Computed values

Compound, Space group, Case, Theory, Remark, Highest phonon wavenumber at q = 0 (without LO–TO splitting) [1/cm]
Na2Zn2GeSn, P-6m2, -, PET-OMat-S (machine-learned potential), without LO-TO splitting, 202
AgCu3O2, P2, on the lattice of InCu3O2, MACE-MPA-0+D3(BJ) (machine-learned potential), doubtful: it relaxed to a cell whose proportions differ from the given one's by over 8%; without LO-TO splitting, 583
Hf3Au, Pm-3n, -, r2SCAN meta-GGA, without LO-TO splitting, 210
L10 AuCu, "P4/mmm, No. 123", [001] axis strained uniaxially by -0.8%, r2SCAN meta-GGA, without LO-TO splitting, 193
Cu2HgSnSe2Te2, "Fmm2, No. 42", "uniaxial strain ∥ [010]: +1%, transverse dimensions constant", r2SCAN meta-GGA, without LO-TO splitting, 204
monoclinic WO3, "P21/c, No. 14", [010] axis strained uniaxially by +1%, GGA-PBEsol, "doubtful: the cells may differ in a second way, such as a distortion that only some of them made, so their differences needn't come from the stated change; without LO-TO splitting", 1064
ScAgO, "P4/nmm, No. 129", -, GGA-PBEsol, without LO-TO splitting, 585
NbPtCu4, "F-43m, No. 216", (110)-plane biaxial strain: +1.6%, GGA-PBEsol, without LO-TO splitting, 376
BaSi6N8O, "Imm2, No. 44", (001)-plane biaxial strain: -1.2%, r2SCAN meta-GGA, without LO-TO splitting, 1190
Al4PAs2Sb, P-42m, +1.2% uniaxial strain along [110], r2SCAN meta-GGA, without LO-TO splitting, 399
LiCuC2, "P4/mmm, No. 123", -, SevenNet-l3i5 (machine-learned potential), without LO-TO splitting, 1913
Pt3Au2Cu, "P-3m1, No. 164", [1-100] axis strained uniaxially by -0.5%, r2SCAN meta-GGA, without LO-TO splitting, 240
La4Ag3Zn, "P4/mmm, No. 123", -, HSE06 hybrid DFT, without LO-TO splitting, 117
MoAl, Fd-3m, -, EAM (force field), without LO-TO splitting, 250
TiCoSi, "P4/nmm, No. 129", pressurized to 5 GPa, SevenNet-l3i5 (machine-learned potential), without LO-TO splitting, 408
Co4ZrTaSi4, "Cmmm, No. 65", (001)-plane biaxial strain: -1.6%, GGA-PBEsol, without LO-TO splitting, 580